Q: What does optB88-vdW//rev-vdW-DF2 give for AlH(CH3O) adsorbed on the Al-terminated Al3Ta(110) surface (remark: the same calculation in rev-vdW-DF2 missed its lab check)?
A: The E_f (vs. Al(s), CH4(g), H2O(g), H2(g)) is -0.83 eV.

Q: What does r2SCAN on r2SCAN+rVV10 geometries give for the adsorbed product of the step CoCp(CO)2 → Co(C5H5)(CO)* + CO* on bare Mo(110) (coverage 0.89 per nm²) (remark: the product may have lower forms)?
A: The work function with the adsorbate present is 4.13 eV.

Q: What does ωB97M-V with measured sublimation enthalpies and rev-vdW-DF2's formation energy of the solid give for the reaction Co(acac)3(g) + SiH3CH3(g) → CoSi(s) + 13/5 CH2CCHCCH(g) + 3 CO2(g) + 83/10 H2(g) (acac: acetylacetonate) (remark: this method missed its lab check)?
A: The ΔH(298 K) of reaction is 11.11 eV.

Q: What does r2SCAN-D4//ωB97X-D3(BJ) give for electron-impact cracking of GaHI gas to GaH⁺ + I + 2e⁻ (remark: not checked against measurements)?
A: The thermochemical reaction threshold ΔE(0 K) is 10.33 eV.

Task: estimate the PBE0-D3(BJ)//ωB97X-D3(BJ) result for gaseous PtBr2 (name: platinum dibromide) (remark: the singlet is spin-contaminated, so the true gap is probably about twice this).
Answer: Eel(S = 0) − Eel(S = 1) 0.24 eV

Task: estimate the transition-state theory with Eckart tunneling on PW6B95-D3(BJ)//ωB97X-D3(BJ) result for the homogeneous gas-phase ligand metathesis HfI4 + SiH3N(CH3)2 → Hf(N(CH3)2)I3 + SiH3I (remark: not checked against measurements).
Answer: log10 of the high-pressure-limit rate constant (cm³ molecule⁻¹ s⁻¹) at 100 °C -19.7, log10 of the high-pressure-limit rate constant (cm³ molecule⁻¹ s⁻¹) at 200 °C -18.8, log10 of the high-pressure-limit rate constant (cm³ molecule⁻¹ s⁻¹) at 300 °C -18.2 and log10 of the high-pressure-limit rate constant (cm³ molecule⁻¹ s⁻¹) at 400 °C -17.8

Q: What does r2SCAN meta-GGA give for O vacancy with added S near the amorphous HfO2/amorphous InGa3Zn2O8 interface (within non-crystalline InGa3Zn2O8, 0.7 Å from interface no. 1) (remark: one site in one model; a metastable level in HSE06; the glass itself may hold the carrier; includes a wider rearrangement of the stack; the same calculation in HSE06 missed its lab check)?
A: The (+1/0) charge transition level above the VBM of amorphous InGa3Zn2O8 is 0.81 eV.

Q: What does DFT-LDA give for the antipolar Pbca phase of Hf0.5Zr0.5O2 with Mg substituted on 3.12% of the cation sites and 1.56% of the O sites vacant for charge compensation (polar-phase (001) in-plane lattice, ε∥ = -2%, this phase in its lowest-energy epitaxial orientation, single quasirandom Zr16Hf15MgO63 supercell) (remark: not checked against measurements)?
A: The pseudocubic short-axis length is 4.896 Å, the intermediate pseudocubic lattice parameter is 5.084 Å and the longest cell edge in the pseudocubic setting is 5.198 Å.

Task: estimate the rev-vdW-DF2//r2SCAN+rVV10 result for atomic H adsorbed on bare diamond(100), with symmetric dimers (2×1) (coverage of 0.99 nm⁻²) (remark: the same calculation in r2SCAN+rVV10 missed its lab check).
Answer: Ead (negative values indicate attraction to the surface) -3.91 eV and adsorption energy relative to ½ H2 -1.48 eV

Q: What does RPBE give for Al-Hf divacancy in Al3Hf [I4/mmm] (D022 structure) (remark: the same calculation in r2SCAN missed its lab check on diffusion in compounds; a lower path may exist)?
A: The activation energy for migration along [001] is 2.15 eV and the activation energy for diffusion along c (formation + migration), stoichiometric crystal at 300 °C is 5.59 eV.

Task: estimate the scalar-relativistic r2SCAN result for an isolated pair of neutral Na and Cu atoms (lowest electronic state found, spin-unrestricted).
Answer: net number of unpaired electrons at 0.15 Å 2, net number of unpaired electrons at 0.2 Å 2, net number of unpaired electrons at 0.25 Å 2, net number of unpaired electrons at 0.3 Å 0.00, net number of unpaired electrons at 0.35 Å 0.00 and net number of unpaired electrons at 0.4 Å 0.00

Task: estimate the r2SCAN+rVV10//rev-vdW-DF2 result for the elementary step SiH2Cl2* → SiH2Cl* + Cl* on the Si-terminated (210) surface of TiSi (cell with b < c < a) (remark: the same calculation in rev-vdW-DF2 missed its lab check; it probably has a faster way to split).
Answer: intrinsic activation energy of the surface step, from the adsorbed reactant 0.11 eV and transition-state energy relative to the gas-phase reactant -1.36 eV